1. A15 V3Sn [Pm-3n]: PET-OMat-S (machine-learned potential) bulk elastic modulus 147 GPa
2. Mn4Fe2GaGe [Pmmm]: GGA-PBEsol DOS spin polarization near EF 17.96 %, Voigt–Reuss–Hill shear modulus 85.89 GPa, Young's modulus E in the Hill approximation 225.2 GPa, largest single-site spin moment (m_max) 1.968 Bohr magnetons, Poisson's ratio (Voigt–Reuss–Hill average) 0.311, polycrystalline P-wave velocity 6.082 km/s
3. Mg4Zn3CdSe8 [C2], +4.5% [001] uniaxial strain, lateral dimensions fixed: r²SCAN harmonic average of the effective mass of holes over crystal directions 0.461 m0, elastic strain energy 12.90 meV per atom, uniaxial stress σ (positive in tension) 3.650 GPa
4. La2GaAl2Sn [P-6m2]: TM E_f -0.65 eV per atom